Computed values

Compound, Space group, Method, Remark, Highest phonon wavenumber at q = 0 (without LO–TO splitting) [cm⁻¹]
PbMgSeTe, "R3m, #160", PET-MAD-S 1.6 (machine-learned potential), without LO-TO splitting, 204
SnGeTiSiO8, "Imm2, #44", SevenNet-l3i5 (machine-learned potential), without LO-TO splitting, 788